Calculated properties

crystal, system, method, remark, result
"Cu/TiN/Cu trilayer of fcc Cu(111) and N-terminated rock-salt TiN(111), 7 atomic planes thick", "bottom-up layer order, 13:9:13 surface meshes in the common cell, largest strain 1%, in-plane misorientation of close-packed rows 14° between layers 1 and 2 and 14° between layers 2 and 3, twinned electrodes", PBEsol + Landauer transport, the same calculation in r2SCAN missed its lab check on sharp joins of pure metals; an idealized interface, ASR (area-specific resistance) 2.20 fΩ m²; 1 − T̄ (T̄ = mean electron transmission probability) 71.0 %; Landauer conductance divided by cross-sectional area 0.3225 ×10¹⁵ S/m²
Si-terminated fluorite CoSi2(111) / B20 CoSi(001) junction, "written bottom/top, 5:3 surface unit cells matched, mismatch strain up to 2.5%, each crystal twisted by 7° from the previous one (close-packed rows)", r²SCAN + Landauer transport, "this method missed its lab check on sharp joins of pure metals; an idealized interface; sensitive to the cell, as the crystal has few channels", ASR (area-specific resistance) 27.6 fΩ m²; mean electron reflection coefficient for incidence from the bottom CoSi2 layer 96.6 %; R̄ (incident from the upper CoSi) 61.0 %; Landauer conductance divided by cross-sectional area 0.02853 ×10¹⁵ S/m²
"W/TiN/W trilayer of bcc W(110) and N-terminated rock-salt TiN(111), 7 atomic planes thick", "layers bottom-up, 10:9:10 surface cells, max. strain 1.3%, close-packed directions parallel", PBEsol + Landauer transport, the same calculation in r2SCAN missed its lab check on sharp joins of pure metals; an idealized interface, ASR (area-specific resistance) 2.33 fΩ m²; 1 − T̄ (T̄ = mean electron transmission probability) 67.6 %; Landauer conductance divided by cross-sectional area 0.2901 ×10¹⁵ S/m²
the Σ99 (771)[1-10] symmetric tilt grain boundary in fcc Cu, -, LAK + Landauer transport, the same calculation in r2SCAN missed its lab check; may depend on the cell's size, ASR (area-specific resistance) 0.0835 fΩ m²; 1 − T̄ (T̄ = mean electron transmission probability) 8.88 %; Landauer conductance divided by cross-sectional area 1.064 ×10¹⁵ S/m²
fcc Cu(111) / Pnma Ru2Si(010) junction, "written bottom/top, 20:3 surface unit cells matched, mismatch strain up to 1.8%, each crystal twisted by 2° from the previous one (close-packed rows)", PBEsol + Landauer transport, the same calculation in r2SCAN missed its lab check on sharp joins of pure metals; an idealized interface, ASR (area-specific resistance) 1.21 fΩ m²; average reflection probability R for electrons incident from the lower Cu side 61.1 %; R̄ (incident from the upper Ru2Si) 43.3 %; Landauer conductance divided by cross-sectional area 0.4330 ×10¹⁵ S/m²
"a fault with a vector of about [0.25 -0.5 0.25], which began as the Al-rich antiphase boundary on (1 0 1) with displacement vector 1/2[1 -1 0] in L12 Al3Lu", -, LAK + Landauer transport, the same calculation in r2SCAN missed its lab check on pure metals' clean boundaries; it slid to another displacement vector as it relaxed, ASR (area-specific resistance) 0.760 fΩ m²; 1 − T̄ (T̄ = mean electron transmission probability) 30.1 %; Landauer conductance divided by cross-sectional area 0.3961 ×10¹⁵ S/m²
Σ3 (112)[1-10] symmetric tilt grain boundary (coherent twin) in bcc Ta, -, LAK + Landauer transport, the same calculation in r2SCAN missed its lab check, ASR (area-specific resistance) 0.371 fΩ m²; 1 − T̄ (T̄ = mean electron transmission probability) 37.8 %; Landauer conductance divided by cross-sectional area 1.021 ×10¹⁵ S/m²
Σ21 (4-21)[11-2] symmetric tilt grain boundary in CsCl-type RhAl, -, PBEsol + Landauer transport, the same calculation in r2SCAN missed its lab check on pure metals' clean boundaries, ASR (area-specific resistance) 3.73 fΩ m²; 1 − T̄ (T̄ = mean electron transmission probability) 62.3 %; Landauer conductance divided by cross-sectional area 0.1670 ×10¹⁵ S/m²
Σ3 (112)[1-10] symmetric tilt grain boundary in fluorite NiSi2, -, r²SCAN + Landauer transport, this method missed its lab check on pure metals' clean boundaries, ASR (area-specific resistance) 2.03 fΩ m²; 1 − T̄ (T̄ = mean electron transmission probability) 53.1 %; Landauer conductance divided by cross-sectional area 0.2615 ×10¹⁵ S/m²
bcc W(110)/O/bcc W(110) junction with 28.2 O atoms per nm², "bottom-up layer sequence, 0° between close-packed rows", PBEsol + Landauer transport, the same calculation in r2SCAN missed its lab check on sharp joins of pure metals; an idealized interface; a lower structure may exist, ASR (area-specific resistance) 97.2 fΩ m²; 1 − T̄ (T̄ = mean electron transmission probability) 98.9 %; Landauer conductance divided by cross-sectional area 0.01017 ×10¹⁵ S/m²
the L12 Al3Sc(111) / 7 atomic planes of Ti-terminated rock-salt TiN(111) / L12 Al3Sc(111) junction, "listed from the bottom up, matched at 1:4:1 surface cells, strained by up to 2.3%, close-packed rows parallel, the two leads aligned", PBEsol + Landauer transport, the same calculation in r2SCAN missed its lab check on sharp joins of pure metals; an idealized interface, ASR (area-specific resistance) 11.3 fΩ m²; 1 − T̄ (T̄ = mean electron transmission probability) 86.0 %; Landauer conductance divided by cross-sectional area 0.07611 ×10¹⁵ S/m²
the Σ9 (552)/(-1-12)[1-10] asymmetric tilt grain boundary in CsCl-type NiAl, -, LAK + Landauer transport, the same calculation in r2SCAN missed its lab check on pure metals' clean boundaries; may depend on the cell's size, ASR (area-specific resistance) 0.939 fΩ m²; mean electron reflection probability for incidence from the (552) grain 49.8 %; mean electron reflection probability for incidence from the (-1-12) grain 49.4 %; Landauer conductance divided by cross-sectional area 0.5280 ×10¹⁵ S/m²